[r2SCAN] AlCu2Co2 in R-3m, (10-11)-oriented surface, 4.4-Å-thick slab (remark: doubtful): surface energy σ = 1.52 J m⁻²
[LDA] Ni2Co3Si5 in P4/mmm, (1 1 0)-oriented surface, 3.9-Å-thick slab (remark: doubtful: it includes the strain energy of another functional's geometry): surface energy σ = 1.27 J m⁻²
[PBEsol] AlInP2 in I-42d, (1 1 0)-oriented surface, 6.0-Å-thick slab: surface energy σ = 0.89 J m⁻²
[r2SCAN+D3(BJ)-ATM] RbK2PtO4 in I-4m2, (100) surface, 15.8 Å film (remark: doubtful: it includes the strain energy of another functional's geometry): surface energy σ = 0.67 J m⁻²
[MS0] Ag5Pd6Mg in Cmmm, (0 1 0)-oriented surface, 6.0-Å-thick slab (remark: doubtful: it includes the strain energy of another functional's geometry): surface energy σ = 1.31 J m⁻²
[HSE06] Zn2SnO4 in Cmmm, (110) surface, 9.6 Å film: surface energy σ = 0.44 J m⁻²
[HSE06] RuCrMo2N4 in P3m1, (11-20)-oriented surface, 4.2-Å-thick slab (remark: doubtful: it includes the strain energy of another functional's geometry): surface energy σ = 2.21 J m⁻²
[PET-MAD-S 1.6 (machine-learned potential)] Mg4Ca3 in I4/mmm, (0 0 1)-oriented surface, 14.7-Å-thick slab: surface energy σ = 0.51 J m⁻²
[PBEsol] Ti2Mn3Si in P63/mmc, (10-10) surface, 8.2 Å film: surface energy σ = 3.04 J m⁻²
[LDA] V3S4 in C2/m, (1 1 0)-oriented surface, 12.2-Å-thick slab (remark: not the ground state; doubtful: it includes the strain energy of another functional's geometry): surface energy σ = 1.36 J m⁻²
[MACE-MPA-0 (machine-learned potential)] MoW2Nb in Immm, (0 1 0)-oriented surface, 9.0-Å-thick slab: surface energy σ = 2.92 J m⁻²
[vdW-DF-C09] RbGeF2Cl in P21/m, (0 1 0)-oriented surface, 12.0-Å-thick slab (remark: doubtful: it includes the strain energy of another functional's geometry): surface energy σ = 0.28 J m⁻²
[rMS-RPBEl] WRh2O6 in P42/mnm, (0 0 1)-oriented surface, 13.5-Å-thick slab (remark: doubtful: it includes the strain energy of another functional's geometry): surface energy σ = 1.27 J m⁻²
[PBEsol] AlAuS2 in P2/c, (1 1 0)-oriented surface, 9.4-Å-thick slab: surface energy σ = 0.72 J m⁻²
[r2SCAN] Pb6Se5Te in P-3m1, (10-10)-oriented surface, 11.3-Å-thick slab: surface energy σ = 0.39 J m⁻²
[rMS-RPBEl] Rh2FeTi3 in P4/mmm, (1 1 0)-oriented surface, 8.2-Å-thick slab (remark: doubtful: it includes the strain energy of another functional's geometry): surface energy σ = 2.18 J m⁻²